Crystal	Space group	Method	Result
Cu1 Y5	P4/mmm	r2SCAN	principal component of the electric field gradient at the copper site 0.42 ×10²¹ V/m²; ηQ(Cu) 0.21; magnitude of the Cu quadrupole coupling constant 2.24 MHz; frequency of the uppermost Cu NQR line 1.13 MHz
Au1 V1	C2/m	r2SCAN	principal component of the electric field gradient at the gold site 2.55 ×10²¹ V/m²; ηQ(Au) 0.13
AuSnGeAs	R3m	r2SCAN+rVV10	principal component of the electric field gradient at the gold site -31.4 ×10²¹ V/m²; ηQ(Au) 0.00; magnitude of the Au quadrupole coupling constant 415 MHz; frequency of the uppermost Au NQR line 208 MHz
Ca1 Ga2 Pt1 Rh1	I-4m2	r2SCAN	principal component of the electric field gradient at the rhodium site 1.53 ×10²¹ V/m²
Bi1 Li1 Se4 Sn2	P2/m	r2SCAN+rVV10	principal component of the electric field gradient at the lithium site 0.00 ×10²¹ V/m²; principal component of the electric field gradient at the bismuth site -11.9 ×10²¹ V/m²; ηQ(Bi) 0.02; magnitude of the Bi quadrupole coupling constant 122 MHz; frequency of the uppermost Bi NQR line 20.3 MHz
Al3 Au2 Sr3	Cmcm	r2SCAN	principal component of the electric field gradient at the gold site 18.8 ×10²¹ V/m²; ηQ(Au) 0.32; magnitude of the Au quadrupole coupling constant 249 MHz; frequency of the uppermost Au NQR line 127 MHz
perovskite mercury titanate	R-3c	r2SCAN	principal component of the electric field gradient at the mercury site 28.9 ×10²¹ V/m²; ηQ(Hg) 0.00; magnitude of the Hg quadrupole coupling constant 270 MHz; frequency of the uppermost Hg NQR line 135 MHz
LiTlOs2O8	C2/m	r2SCAN	principal component of the electric field gradient at the osmium site -8.34 ×10²¹ V/m²; ηQ(Os) 0.23; magnitude of the Os quadrupole coupling constant 173 MHz; frequency of the uppermost Os NQR line 87.5 MHz
Y3RhAu	P-1	r2SCAN	principal component of the electric field gradient at the gold site -6.59 ×10²¹ V/m²; ηQ(Au) 0.69; magnitude of the Au quadrupole coupling constant 87.1 MHz; frequency of the uppermost Au NQR line 46.9 MHz
MgRh14Ir	P4/mmm	r2SCAN	principal component of the electric field gradient at the iridium site 2.04 ×10²¹ V/m²; ηQ(Ir) 0.00
PtCuAgAu	P4mm	r2SCAN	principal component of the electric field gradient at the platinum site 4.72 ×10²¹ V/m²; ηQ(Pt) 0.00
Au3 Ga4 Ir1 Sr2	P-4m2	r2SCAN	principal component of the electric field gradient at the iridium site -4.36 ×10²¹ V/m²; ηQ(Ir) 0.00
Hf1 Ir1 Sc1	Pnma	r2SCAN	principal component of the electric field gradient at the iridium site 23.6 ×10²¹ V/m²; ηQ(Ir) 0.22; magnitude of the Ir quadrupole coupling constant 465 MHz; frequency of the uppermost Ir NQR line 234 MHz
GdPt2Si	Pnma	r2SCAN	principal component of the electric field gradient at the platinum site -18.1 ×10²¹ V/m²; ηQ(Pt) 0.53
CaMnIrP2	I-4m2	r2SCAN	principal component of the electric field gradient at the iridium site 7.61 ×10²¹ V/m²; ηQ(Ir) 0.08; magnitude of the Ir quadrupole coupling constant 150 MHz; frequency of the uppermost Ir NQR line 75.1 MHz
Cs2LiAuCl6	I4/mmm	r2SCAN+rVV10	principal component of the electric field gradient at the gold site -13.0 ×10²¹ V/m²; ηQ(Au) 0.00; magnitude of the Au quadrupole coupling constant 172 MHz; frequency of the uppermost Au NQR line 86.2 MHz